| crystal | symmetry | case | method | result |
|---|---|---|---|---|
| BeHg3Zn2Te6 | Cm | - | PET-MAD-S 1.6+D3(BJ) (machine-learned potential) | polycrystalline shear modulus in the Voigt-Reuss-Hill approximation 17.76 GPa; modulus of elasticity (Hill average) 47.19 GPa; Poisson's ratio (Voigt–Reuss–Hill average) 0.328; longitudinal acoustic velocity (polycrystalline average) 3.176 km/s; polycrystalline shear wave velocity 1.606 km/s; θD from elastic constants 172.0 K |
| alpha-LiAlO2 | - | biaxially strained by +2.4% in the (0001) plane, cell otherwise fixed | PBEsol | strain energy 13.10 meV atom⁻¹; mean in-plane stress σ∥ (positive = tensile) 10.86 GPa |